{"compound": "lanthanum yttriate (LaYO₃)", "space_group": "Cm", "system": "(201̄) face", "method": "r²SCAN", "E_surf [J/m2]": 0.81}
{"compound": "Rb(As₄O₆)(BF₄)", "space_group": "F4̄3m", "system": "(110) face", "method": "r²SCAN", "E_surf [J/m2]": 0.04}